Simulation summary

Task: estimate the PBEsol result for Cs2LiBiBr6 [Fm-3m].
Answer: static dielectric constant 16.4

Q: What does r²SCAN give for defect chalcopyrite In$_{2}$ZnSe$_{4}$ ((001)-plane biaxial strain: +2.25%)?
A: The static dielectric constant is 10.2.

Task: estimate the PBEsol result for CaLa$_{2}$Se$_{4}$ (calcium lanthanum selenide) [No. 122].
Answer: static dielectric constant 20.4

Q: What does PBE give for Ba2SnTiO6 [R-3m] (on the lattice of Pb2SnTiO6)?
A: The static dielectric constant is 32.6.

Measurements on unstrained MgO (Fm-3m) find a static permittivity of 10 (298 K).
Task: estimate the PBEsol result for wurtzite MgO (+1.6% [11$\bar{2}$0] uniaxial strain).
Answer: static dielectric constant 6.3

Task: estimate the LDA result for CsCaH$_{3}$ (cesium calcium hydride) [No. 221].
Answer: static dielectric constant 9.8

Q: What does PBEsol give for InBN$_{2}$ [No. 156] (remark: doubtful)?
A: The static dielectric constant is 24.5.

Measurements on Li2O (Fm-3m) find a static permittivity of 8.1 (single crystal, 298 K).
Q: What does PBEsol give for alpha-Li$_{2}$O?
A: The static dielectric constant is 7.3.

Q: What does LDA give for GaAlN$_{2}$ (gallium aluminum nitride) [No. 156] (-2.25% [11$\bar{2}$0] uniaxial strain, lateral dimensions fixed)?
A: The static dielectric constant is 8.9.

Task: estimate the PBE result for InGa$_{2}$Al$_{3}$N$_{6}$ (indium gallium aluminum nitride) [No. 156] (under biaxial strain of -2.4% in the (10$\bar{1}$0) plane, other dimensions fixed).
Answer: static dielectric constant 9.6

Task: estimate the PBEsol result for BVO$_{4}$ [No. 82] (+1.6% [110] uniaxial strain).
Answer: static dielectric constant 7.3

In experiments on GaN (F-43m), the static permittivity is 9.3 (zincblende).
Task: estimate the PBE result for cubic GaN.
Answer: static dielectric constant 11.1

Task: estimate the PBEsol result for CaH2 [Pnma] (on the lattice of SrH2).
Answer: static dielectric constant 21.2

When unstrained SiC (4H, P63mc) is measured, the static permittivity is 9.7 (300 K).
Task: estimate the PBEsol result for 4H-SiC [P63mc] (+2% biaxial strain in the (11-20) plane).
Answer: static dielectric constant 10.8

Q: What does PBE give for MgZnSSe [P3m1] (+3% biaxial strain in the (0001) plane, other dimensions held)?
A: The static dielectric constant is 10.1.

Task: estimate the PBEsol result for GaAl$_{7}$P$_{8}$ (gallium aluminum phosphide) [No. 6] (+2% [010] uniaxial strain).
Answer: static dielectric constant 11.0

Q: What does PBEsol give for Cu$_{2}$GaAlO$_{4}$ (copper gallium aluminum oxide) [No. 164] (-0.5% [11$\bar{2}$0] uniaxial strain)?
A: The static dielectric constant is 10.0.

Q: What does r²SCAN give for InScAl$_{2}$N$_{4}$ (indium scandium aluminum nitride) [No. 156]?
A: The static dielectric constant is 10.5.

Q: What does r²SCAN give for Si$_{9}$Ge$_{3}$N$_{16}$ [No. 1] (under biaxial strain of -1.5% in the (100) plane, other dimensions fixed)?
A: The static dielectric constant is 8.0.

Q: What does PBEsol give for YScInN$_{3}$ (yttrium scandium indium nitride) [No. 156] (-1% [0001] uniaxial strain)?
A: The static dielectric constant is 44.0.

Q: What does PBEsol give for Sr$_{2}$CaMoO$_{6}$ (strontium calcium molybdenum oxide) [No. 87]?
A: The static dielectric constant is 37.4.

Q: What does PBEsol give for K$_{2}$AuAs (potassium gold arsenide) [No. 63] (remark: doubtful)?
A: The static dielectric constant is 13.2.

Q: What does PBEsol give for CdZnSe$_{2}$ (cadmium zinc selenide) [No. 160] (remark: doubtful)?
A: The static dielectric constant is 11.5.

Experimentally, AlSb (F-43m) has a static permittivity of 11 (300 K).
Task: estimate the PBE result for wurtzite AlSb [No. 186] (remark: doubtful).
Answer: static dielectric constant 13.0